HfGe$_4$Bi$_5$ [P2/m] was studied in r2SCAN+rVV10, where its ΔE$_f$ equals 0.00 eV/atom. Within r2SCAN, ZnAl$_2$GeN$_4$ [Pmn2$_1$] is found to have a ΔE$_f$ of -0.99 eV/atom. Within r2SCAN, Y$_2$NF$_3$ [P2/c] is found to have a ΔE$_f$ of -3.57 eV/atom. CuCdSbSe$_3$ [Cc] was studied in r2SCAN+rVV10, where its ΔE$_f$ equals -0.34 eV/atom. Ca$_4$NiO$_5$ [P-3m1] was studied in r2SCAN+U, where its ΔE$_f$ equals -2.83 eV/atom. Within r2SCAN, TiBN2 [C2] is found to have a ΔE$_f$ of -1.60 eV/atom. Within r2SCAN, V$_8$WGe [Amm2] is found to have a ΔE$_f$ of -0.13 eV/atom. Within r2SCAN, YGa$_4$N$_5$ [Pmn2$_1$] is found to have a ΔE$_f$ of -0.88 eV/atom.